Simulation summary

Q: What does r²SCAN give for Cd_{Li} in LiFeTi2O6 (R3) (1 of 4 replaced) (remark: not the ground state)?
A: The lattice parameter a is 5.075 Å, the c is 13.90 Å, the average distance from the impurity site to the 6 nearest atoms is 2.261 Å and the relative change in volume per atom is 2.931 %.

Task: estimate the r2SCAN+rVV10 result for Ta_{Mo} (site 2 of 3) in Mo3S5Se (P3m1) (1 of 12 replaced).
Answer: lattice parameter a 3.216 Å, c 18.49 Å, average distance from the impurity site to the 6 nearest atoms 2.433 Å and relative change in volume per atom -0.205 %